Simulation summary

Task: estimate the HSE06 result for MgLaGe$_2$ [P4/mmm] (with the lattice vectors of MgLaSn$_2$) (remark: without LO-TO splitting).
Answer: highest Γ-point phonon frequency 181 cm^-1

Q: What does PET-OMAD-S (machine-learned potential) give for MgMoRh$_2$ [P4/mmm] (remark: without LO-TO splitting)?
A: The highest Γ-point phonon frequency is 303 cm^-1.

Task: estimate the HSE06 result for HfAgCu [I4mm] (remark: without LO-TO splitting).
Answer: highest Γ-point phonon frequency 175 cm^-1

Q: What does r²SCAN give for Ba$_2$OsInO$_6$ [Fm$\bar{3}$m] (remark: not the ground state; without LO-TO splitting)?
A: The highest Γ-point phonon frequency is 794 cm^-1.